Simulation summary

formula  case  method  remark  log10 of the upper-bound first-order rate constant (s⁻¹) at 300 °C under 100 Pa of N$_2$
gas-phase reaction CH2CCHCCH → CH2CCCCH + H  -  a collision-limit estimate on CCSD(T)//PBE0-D3(BJ) with Lindemann falloff  not checked against measurements  -15.2
gas-phase reaction cyclo[C(CH(CH3)2)CH2CH2C(CH3)CHCH] → cyclo[C(CH(CH3)2)CHCH2C(CH3)CHCH] + H  -  a collision-limit estimate on ωB97M(2)//PBE0-D3(BJ) with Lindemann falloff  not checked against measurements  -12.3
gas-phase reaction CH3CH(CH3)NH2 → CH3CHCH3 + NH2  -  a collision-limit estimate on r2SCAN-D4//PBE0-D3(BJ) with Lindemann falloff  not checked against measurements  -9.7
gas-phase reaction CF2CCHC(CF2)OH → CF2CCHC(CF2)O + H  -  a collision-limit estimate on PBE0-D3(BJ) with Lindemann falloff  not checked against measurements  -13.1
gas-phase reaction SiCl3F → SiCl2F + Cl  -  a collision-limit estimate on CCSD(T)//PBE0-D3(BJ) with Lindemann falloff  not checked against measurements  -25.7
gas-phase reaction Al(iPr-amd)(CH3)2 → Al(CH3)2 + iPr-amd  iPr-amd: N,N'-diisopropylacetamidinate  a collision-limit estimate on PBE0-D3(BJ) with Lindemann falloff  not checked against measurements  -24.4
the gas-phase reaction CH3CHNC(CH3)NC(CH2)CH3 → CH3C(CH2)NCCH3 + CH3CHN  -  a collision-limit estimate on ωB97M-V//PBE0-D3(BJ) with Lindemann falloff  not checked against measurements  -9.9
gas-phase reaction CoO → Co + O  -  a collision-limit estimate on r2SCAN-D4//PBE0-D3(BJ) with Lindemann falloff  not checked against measurements  -32.5